Simulation summary

- bare Ru(0001) versus hydroxylated monoclinic ZrO₂(1̄11), with 4.5 bridging OH per nm², initial uptake of bis(ethylcyclopentadienyl)ruthenium after the inhibitor trimethoxy(propyl)silane (100 Pa; a full layer wherever it stays), precursor at 10 Pa: transition-state theory on rev-vdW-DF2//r2SCAN+rVV10 (no better than guessing on published processes) (remark: this method missed its lab check on sticking probabilities; first steps on ideal surfaces, not a film's selectivity; this approach missed its lab check on selectivity; uptake on Ru(0001) is rough; uptake on ZrO2 may be too low) log10 uptake rate on Ru(0001) minus log10 uptake rate on ZrO₂ at 150 °C 38.9, log10 uptake rate on Ru(0001) minus log10 uptake rate on ZrO₂ at 250 °C 31.5, log10 uptake rate on Ru(0001) minus log10 uptake rate on ZrO₂ at 350 °C 26.5